First-principles data

Within rVV10, HfRuI4Br2 in C2/m is found to have an E<sub>form</sub> of -1.0 eV per atom.

Within BLYP, Cs<sub>3</sub>BrI<sub>2</sub> in #164 is found to have an E<sub>form</sub> of -2.0 eV per atom.

ZrTiSe2Te2 in P3m1 was studied in HSE06+D3(BJ), where its E<sub>form</sub> equals -1.2 eV per atom.

ordered CdS<sub>0.8</sub>Te<sub>0.2</sub> in #119 was studied in PET-OMAD-S (machine-learned potential), where its E<sub>form</sub> equals -0.6 eV per atom.

When LaNi (Cmcm) is measured, the formation enthalpy is -49.6 kJ/mol, or -0.257 eV/atom (298 K, high temperature calorimetry). Within MS-PBEl, LaNi in #166 is found to have an E<sub>form</sub> of -0.3 eV per atom.

SnZn<sub>3</sub>Se<sub>3</sub>Te in #160 was studied in optB88-vdW (remark: doubtful: it includes the strain energy of another functional's geometry), where its E<sub>form</sub> equals -0.5 eV per atom.

Within r2SCAN+rVV10, ordered Hf<sub>1.5</sub>Zr<sub>0.5</sub>Pd in #99 is found to have an E<sub>form</sub> of -0.5 eV per atom.

Within HSE06, TaWMo<sub>2</sub>As<sub>4</sub> in #25 (remark: doubtful: it includes the strain energy of another functional's geometry) is found to have an E<sub>form</sub> of -0.3 eV per atom.

La4RuIr in Cmmm was studied in r²SCAN, where its E<sub>form</sub> equals -0.5 eV per atom.

Within LDA, TiNbRu<sub>3</sub>Al in #38 (remark: doubtful: it includes the strain energy of another functional's geometry) is found to have an E<sub>form</sub> of -0.6 eV per atom.

Within PET-OMat-S (machine-learned potential), lithium zinc phosphide in #129 is found to have an E<sub>form</sub> of -0.5 eV per atom.

Within LDA, ordered In<sub>0.8</sub>Al<sub>0.2</sub>P in #44 (remark: doubtful: it includes the strain energy of another functional's geometry) is found to have an E<sub>form</sub> of -0.3 eV per atom.

LuInNb<sub>2</sub>O<sub>8</sub> in #8 was studied in SevenNet-l3i5 (machine-learned potential), where its E<sub>form</sub> equals -2.6 eV per atom.

Hf4Au4InGa3 in P-43m was studied in HSE06, where its E<sub>form</sub> equals -0.5 eV per atom.

Within GGA-PBEsol, ordered Ca<sub>2</sub>AuAs<sub>0.5</sub>P<sub>0.5</sub> in #10 is found to have an E<sub>form</sub> of -0.9 eV per atom.

ordered Mg<sub>2</sub>Ta<sub>0.5</sub>Nb<sub>0.5</sub>N<sub>3</sub> in #5 was studied in GGA-PBEsol, where its E<sub>form</sub> equals -1.2 eV per atom.

Within r²SCAN, SnHgSe<sub>2</sub> in #186 (remark: doubtful: it includes the strain energy of another functional's geometry) is found to have an E<sub>form</sub> of -0.2 eV per atom.

RbAgSe in P63/mmc was studied in PET-MAD-S 1.6 (machine-learned potential), where its E<sub>form</sub> equals -0.8 eV per atom.

H<sub>2</sub>InI<sub>5</sub> in #1 was studied in vdW-DF2, where its E<sub>form</sub> equals -0.4 eV per atom.

In<sub>3</sub>AlN<sub>3</sub>As in #25 was studied in revTPSS (remark: doubtful: it includes the strain energy of another functional's geometry), where its E<sub>form</sub> equals 0.0 eV per atom.

Within MACE-MPA-0 (machine-learned potential), Zn3STe2 in C222 is found to have an E<sub>form</sub> of -0.4 eV per atom.

CdGa<sub>4</sub>P<sub>4</sub>Se in #160 was studied in PET-OMAD-S (machine-learned potential), where its E<sub>form</sub> equals -0.4 eV per atom.

Sc4N3 in Pm-3m was studied in LAK, where its E<sub>form</sub> equals -1.7 eV per atom.

Within r²SCAN, half-Heusler HfRhSb in F-43m is found to have an E<sub>form</sub> of -1.1 eV per atom.

Ag<sub>2</sub>LiSb in #194 was studied in PET-OMat-S (machine-learned potential), where its E<sub>form</sub> equals -0.2 eV per atom.

ordered Hg<sub>0.5</sub>Cd<sub>0.5</sub>S<sub>0.5</sub>Te<sub>0.5</sub> in #160 was studied in r²SCAN, where its E<sub>form</sub> equals -0.4 eV per atom.

Within GGA-PBEsol, BaLu2S4 in Fd-3m is found to have an E<sub>form</sub> of -2.0 eV per atom.

tetragonal TmAgTe₂ was studied in r²SCAN, where its E<sub>form</sub> equals -1.0 eV per atom.

Within SCAN+rVV10, VMnIn in #107 is found to have an E<sub>form</sub> of 0.1 eV per atom.

GaB<sub>2</sub>N<sub>2</sub>Sb in #156 was studied in BEEF-vdW, where its E<sub>form</sub> equals 0.2 eV per atom.

ordered Ca<sub>2</sub>Ta<sub>0.5</sub>Nb<sub>0.5</sub>N<sub>3</sub> in #5 was studied in GGA-PBEsol, where its E<sub>form</sub> equals -1.3 eV per atom.

Within optB88-vdW, ordered Sr<sub>2</sub>In<sub>0.5</sub>Ga<sub>2.5</sub>Si in #44 is found to have an E<sub>form</sub> of -0.5 eV per atom.